DFT results

When a neutral Ni-on-Ru antisite (NiRu) in Ba₃Ru₂NiO₉ (space group P3̄m1) (30-atom simulation cell) is calculated with r2SCAN (remark: not the ground state), the mean outward shift of the defect site's first shell of neighbours is 0.065 Å and the largest shift of a host atom is 0.097 Å.